Crystal & Space group & Case & Functional & Result \\
\hline
D019 Co3W & - & - & DFT-PBEsol & net magnetic moment μ 0.2 μ_B/atom \\
Ge2IrRu & #26 & - & DFT-r2SCAN & ΔHf -0.3 eV per atom \\
SeTe2Ti3 & #155 & - & DFT-PBEsol & bulk modulus 107 GPa \\
HfTa2Pt2S10 & C2/m & - & r2SCAN+D3(BJ) & DOS near EF (about ±0.4 eV) 0.291 states/eV per atom \\
BaSrCa2Sb2O & I4mm & -1.2% biaxial strain in the (001) plane & TASK & calculated lowest direct band-gap energy E_dir 1.671 eV \\
AgAu3Cs6I2 & #107 & - & DFT-PBEsol & longitudinal sound speed in the polycrystalline material 1.950 km s⁻¹; transverse elastic wave velocity in the polycrystal 1.121 km s⁻¹; Debye characteristic temperature from elastic data 108.3 K \\
ordered Mg0.75Hg0.25Te & #215 & - & DFT-HSE06 & volume per atom 34 Å3/atom \\
AgC2Na & #123 & - & TPSS & orientationally averaged effective hole mass (harmonic average) 0.980 m₀ \\
CaLa2PtAl3Ge2 & Amm2 & - & DFT-PBEsol & lowest q = 0 optical phonon frequency ν_opt (minus sign if imaginary) 82.98 cm^-1; λ 0.621; electronic mean free path ℓ at 300 K 3.619 nm \\
NbO4Tl & #30 & - & DFT-PBEsol & transverse elastic wave velocity in the polycrystal 2.343 km s⁻¹; Debye characteristic temperature from elastic data 335.6 K \\
Sr4Zn & #221 & - & DFT-PBEsol & bulk modulus 16 GPa \\
Cd2HgSe4Zn & #25 & - & DFT-r2SCAN & ΔHf -0.6 eV per atom \\